DFT results

r2SCAN+rVV10 predicts that SiTeZr (P4/nmm) has a crystal density of 6.11 g/cm³, a decomposition energy ΔE_d (compound minus competing phases) of -44 meV/atom, a cohesive energy per atom of 5.33 eV/atom and a D(E_F) of 0.22 per eV per atom. Measurements on it find a density of 6.309 g/cm³ (tetragonal, X-ray density from lattice parameters). r2SCAN+rVV10 gives CrH₃K (Pm3̄m) a magnetic moment per atom of 0.80 μB/atom. r2SCAN+rVV10, from the optical spectrum predicts that I₂IrY₂ (P3̄m1) has a ħω_p (Drude) of 2.58 eV. DFT-r2SCAN predicts that Bi2GaReO8 (Pm) (remark: without LO-TO splitting) has a maximum zone-center phonon frequency (no LO-TO splitting) of 966 cm-1. Boltzmann equation in PET-MAD (on a structure that the potential relaxed and DFT didn't) predicts that AuInS₂ (P6₃/mmc) (temperature: 300) has a MFP below which phonons contribute 50% of κ_lat at 300 K (ML potential, BTE) of 47.8 nm. DFT-r2SCAN predicts that LaPdSi₃ (I4mm) has a r2SCAN resistivity of a square wire of width 8 nm at 300 K of 28.6 μΩ cm. DFT-HSE06 predicts that Cd3Zn2(PO4)2 (P21/c) has a calculated band gap E_g of 1.96 eV. DFT-r2SCAN predicts that Ni₂ScSi₂Ta (Pmn2₁) has an E_form of -0.79 eV/atom.